DFT results

| formula | space group | functional | result |
|---|---|---|---|
| La2Ru3RhSi4 | P-4m2 | r2SCAN | resistivity × MFP, worst axis 22.9 ×10⁻¹⁶ Ω m² |
| CdIn4As4S | R3m | r2SCAN+rVV10 | conduction-band density-of-states effective mass 0.027 m_e; effective density of states at the conduction band edge at 300 K 1.1e+17 cm^-3; energy separation to the next conduction band 0.90 eV; hole effective mass 0.61 m_e; hole density-of-states effective mass 1.3 m_e; valence band effective density of states Nv at 300 K 3.9e+19 cm^-3 |
| Ba2AsBr | R-3m | r2SCAN+rVV10 | average QTAIM charge of Ba 1.36 e; average QTAIM charge of As -1.87 e; average QTAIM charge of Br -0.86 e |
| Tl2NiCl3F | Immm | HSE06 | highest Ni on-site moment magnitude within atom-centered spheres 1.69 μB |